Computed values

the gas-phase insertion TiF4 + SiCl2 → Ti(SiCl2F)F3
functional: ωB97X-D3(BJ)
Hirshfeld charge of the titanium atom in the product: 0.66 e
Hirshfeld charge of the silicon atom in the product: 0.30 e